Computed values

| formula | symmetry | theory | polycrystalline transverse sound velocity [km s⁻¹] | Debye temperature derived from elastic moduli [K] |
|---|---|---|---|---|
| Au1 Li2 Mg3 | P-3m1, #164 | MACE-MPA-0 (machine-learned potential) | 2.392 | 300.8 |
| C3 V1 Zr2 | Immm, #71 | PET-OMat-S (machine-learned potential) | 4.912 | 712.6 |
| K2RbAu3Sb2 | R3m | PET-MAD-S 1.6 (machine-learned potential) | 1.096 | 115.9 |
| Ba1 Cl4 F4 Sr3 | I4mm, #107 | SevenNet-l3i5+D3(BJ) (machine-learned potential) | 2.321 | 281.0 |